According to r²SCAN+rVV10, Ga₄In₅Cs₃ in I4̄m2 has a G of 25 GPa and a modulus of elasticity in tension of 59 GPa. At the r²SCAN+rVV10 level, Bi₄Mg₅Ba in P3̄m1 shows a G of 18 GPa and a modulus of elasticity in tension of 48 GPa. According to DFT (PBEsol), IrFe₃Ba₂As₄ in C222 has a G of 49 GPa and a modulus of elasticity in tension of 124 GPa. According to r2SCAN meta-GGA, VCrKOS₂ in Imma has a G of 35 GPa and a modulus of elasticity in tension of 89 GPa. At the r2SCAN meta-GGA level, IrSi₂ in Fm3̄m shows a G of 28.4 GPa and a modulus of elasticity in tension of 81.5 GPa. At the r2SCAN meta-GGA level, V₃S₄ in Pnnm shows a G of 71 GPa and a modulus of elasticity in tension of 162 GPa. According to r2SCAN meta-GGA, ZrKRb₂SeIF₄ in I4mm has a G of 9 GPa and a modulus of elasticity in tension of 24 GPa. At the r2SCAN meta-GGA level, Ru₈Si₇As in Pm3̄m shows a G of 131 GPa and a modulus of elasticity in tension of 340 GPa. According to r²SCAN+rVV10, TcSn₄Na₁₃O₁₈ in C2 has a G of 53 GPa and a modulus of elasticity in tension of 130 GPa. At the r2SCAN meta-GGA level, GaFe₅Zn₅GeS₁₆ in P1 shows a G of 23 GPa and a modulus of elasticity in tension of 57 GPa. At the r2SCAN meta-GGA level, NbBiO₄ in P1̄ shows a G of 49 GPa and a modulus of elasticity in tension of 123 GPa. According to r2SCAN meta-GGA, La2CoN3 in Immm has a G of 80 GPa and a modulus of elasticity in tension of 206 GPa. According to r2SCAN meta-GGA, NbMn₂Si in Fm3̄m has a G of 121 GPa and a modulus of elasticity in tension of 312 GPa. At the r²SCAN+rVV10 level, PO in P-3m1 shows a G of 19 GPa and a modulus of elasticity in tension of 44 GPa. At the r2SCAN meta-GGA level, TiV2O4 in P-3m1 shows a G of 50 GPa and a modulus of elasticity in tension of 132 GPa. At the r2SCAN meta-GGA level, RuMn₃Si in P2₁2₁2₁ shows a G of 80 GPa and a modulus of elasticity in tension of 201 GPa. At the r²SCAN+U level, CdMn2UO6 in Ibca shows a G of 42 GPa and a modulus of elasticity in tension of 113 GPa. According to r2SCAN meta-GGA, GaInS₃ in Cc has a G of 18 GPa and a modulus of elasticity in tension of 44 GPa. At the r²SCAN+U level, MnSO3 in R-3 shows a G of 27 GPa and a modulus of elasticity in tension of 72 GPa. At the r²SCAN+U level, Fe3OsO7 in P-1 shows a G of 85 GPa and a modulus of elasticity in tension of 223 GPa. At the r2SCAN meta-GGA level, LiMnSe2 in P-31m shows a G of 29 GPa and a modulus of elasticity in tension of 74 GPa. According to r2SCAN meta-GGA, Ba₉B₆₀O₂₀ in P2₁ has a G of 133 GPa and a modulus of elasticity in tension of 309 GPa. At the r²SCAN+U level, NiZnO₂ in C2/m shows a G of 86 GPa and a modulus of elasticity in tension of 227 GPa. At the r2SCAN meta-GGA level, Ni₃Mn₄As₄ in P4̄3m shows a G of 48 GPa and a modulus of elasticity in tension of 125 GPa.